{"formula": "an O vacancy with 2 La in place of 2 Hf beside it near the interface of amorphous HfO2 on monolayer WS2", "case": "1.1 Å into the amorphous HfO2 from interface 1", "xc": "HISS", "remark": "one site in one model; shallow levels aren't counted; a nearby site is lower; a lower state of another sort isn't counted", "stable charge state with the Fermi level at the VBM of monolayer WS2 [e]": 2, "most stable charge state for EF at the CBM of single-layer WS2 [e]": 0.00}